Simulation summary

Crystal; Space group; Case; Functional; Remark; Result
Zn₃₂O₁₆TeS₁₅; I4̄; start: r²SCAN; GW (G₀W₀@r2SCAN); -; calculated band gap 2.5 eV
CdIBr; R3m; (01-12) surface; r2SCAN+rVV10; -; γ_surf 0.2 J/m^2
ZnGa₂O₄ spinel; -; -; r2SCAN+rVV10; -; "energy of the self-trapped hole level above the valence band maximum 0.72 eV; hole self-trapping energy 0.21 eV"
Mn3Fe2Si3; P63/mcm; -; r2SCAN meta-GGA; -; bulk modulus 161 GPa
Mn-Ni-Ga compound MnNi₄Ga₃; P4/mmm; (201) slab; r2SCAN meta-GGA; -; γ_surf 1.7 J/m^2
lanthanum scandium antimonide (LaScSb); I4/mmm; -; r2SCAN meta-GGA; -; "density 5.83 g/cm3; energy above the convex hull of competing phases -16 meV/atom; atomisation energy per atom 4.54 eV per atom; electronic DOS g(EF) 0.66 per eV per atom"
lanthanum aluminum silicide (LaAl₂Si₂); P3̄m1; (101̄2) slab; r2SCAN meta-GGA; -; WF 4.1 eV
K₈Ag₈YBi₇Cl₄₀; P1̄; (102) slab; r2SCAN meta-GGA; -; γ_surf 0.1 J/m^2
Ti-V-Ir compound Ti₅VIr₆; Immm; (123) slab; r2SCAN meta-GGA; on (123), next to Ir and Ti; E_ads(dissociated H₂O, adjacent fragments, r2SCAN) -2.48 eV
gadolinium hafnium boride (Gd₂HfB₄); C2/m; -; r2SCAN meta-GGA; -; "maximum local magnetic moment 7.09 μ_B; magnetization 0.00 T; magnitude of the spin polarization at the Fermi level 0.00 %; energetic preference for ferromagnetism over the lowest-lying alternative ordering -13 meV per magnetic atom"
Zr₆Sb₂N; C2/m; -; r2SCAN meta-GGA; -; average volume per atom 20 A^3/atom
chromium titanium oxide (CrTi₂O₆); P3̄1m; (101̄2) slab; r2SCAN+U+rVV10; -; γ_surf 0.8 J/m^2
ZrOsSi; P-62m; (11-21) surface; r2SCAN meta-GGA; -; γ_surf 2.1 J/m^2
Ca16CN8F7; P-1; -; HSE06 hybrid DFT; -; "density 2.97 g/cm3; energy above the convex hull of competing phases 124 meV/atom"
Pd-Ag compound Pd₄Ag₅; I4/mmm; -; r2SCAN meta-GGA; -; Young modulus 119 GPa
Ti-Ru-Ga compound TiRuGa; I4mm; spin-unpolarized; r2SCAN meta-GGA; -; average volume per atom 15 A^3/atom